According to GGA-PBEsol, Co5Os (R32, no. 155) (remark: doubtful) has an energy of mixing from Os and Co in the P63/mmc structure of 62.55 meV/atom.